Compound; Symmetry; System; Method; Remark; Result
CoNiSi2; Pmn21; (010) surface, 10.3 Å film; DFT (LDA); -; "nearest-neighbor distance averaged over all atoms 2.241 Å; film thickness t from the outermost nuclear positions 9.374 Å; minimum interatomic distance 2.235 Å"
Ta2O5; Cmmm; (010) surface, 6.6 Å film; DFT-PBE; -; "nearest-neighbor distance averaged over all atoms 1.941 Å; film thickness t from the outermost nuclear positions 4.548 Å; minimum interatomic distance 1.892 Å"
BiFeO3 (BFO); R3c, rhombohedral; (11-20)-oriented surface, film 8.2 angstroms in thickness; DFT-PBEsol; not the ground state; "nearest-neighbor distance averaged over all atoms 1.959 Å; film thickness t from the outermost nuclear positions 7.419 Å; minimum interatomic distance 1.792 Å"
MnAs (manganese arsenide); Pnma, orthorhombic; (100)-oriented surface, film 8.1 angstroms in thickness; DFT-PBEsol; -; "nearest-neighbor distance averaged over all atoms 2.406 Å; film thickness t from the outermost nuclear positions 8.030 Å; minimum interatomic distance 2.367 Å"
CdCl2-type CoCl2; R-3m; sheet, 2 layers; rVV10; -; "nearest-neighbor distance averaged over all atoms 2.455 Å; geometric thickness (center to center of the outermost atoms) 8.402 Å; mean spacing of neighbouring layers 5.714 Å"
NiAl2; Immm; (001) surface, 8.0 Å film; DFT-PBE; -; "nearest-neighbor distance averaged over all atoms 2.571 Å; film thickness t from the outermost nuclear positions 6.726 Å; minimum interatomic distance 2.556 Å"
TaHfC2; P4/mmm, tetragonal; (110)-oriented surface, film 6.8 angstroms in thickness; DFT-PBEsol; -; "nearest-neighbor distance averaged over all atoms 2.203 Å; film thickness t from the outermost nuclear positions 4.583 Å; minimum interatomic distance 2.087 Å"
GaAlIn3P5; Cm, monoclinic; (010)-oriented surface, film 6.0 angstroms in thickness; DFT-PBEsol; -; "nearest-neighbor distance averaged over all atoms 2.409 Å; film thickness t from the outermost nuclear positions 4.580 Å; minimum interatomic distance 2.316 Å"